Computed values

[DD-PBE0 on r2SCAN geometries] an extra Mn atom in amorphous Al2O3, mean over cells' lowest sites (remark: not checked against measurements; a learned potential made the glass): transition level above valence band (+3/+2) = 1.90 eV
[r2SCAN+rVV10] (0001)-oriented wurtzite-type Zn0.67Mg0.33O between Zr-terminated ZrB2(0001) electrodes at zero bias, film of 8 cation planes, ordered alloy, rarer cation arranged in zigzag chains, ZrB2 in the AlB2 structure strained in-plane to the film, one polarization domain (remark: not checked against measurements; an interface reacted; carriers spilled into the film in r2SCAN+rVV10, so barriers and fields reflect a pinned band edge, not the interface): out-of-plane zero-field polarization of the structure in the film's middle (counted from the layered hexagonal structure) = 84.9 μC/cm²
[r2SCAN on HSE06 geometries] 4H-silicon carbide, Tc(Si) defect, 4H polytype, charge 0, spin 1/2, on the quasi-cubic site of Si, about C1 symmetry, nucleus: Tc with 4 C at 1.97 to 2.04 Å, part of the defect and with the most spin (remark: transition-metal guests' couplings missed their lab check; the orbital term is left out, and may be large): isotropic ⁹⁹Tc hyperfine coupling a = -220 MHz, axial ⁹⁹Tc hyperfine coupling b (A∥ = a + 2b) = 92.1 MHz
[RPBE//rev-vdW-DF2] surface reaction Ir(CH2CHCH2)_ads → Ir(CH2CCH2)_ads + H_ads on Ir(111) with 5.8 × 10¹⁴ cm⁻² of preadsorbed N, 1.03 nm² of surface per periodic cell (remark: this method puts whole depositions too far uphill): reaction energy (each species adsorbed separately) = 0.97 eV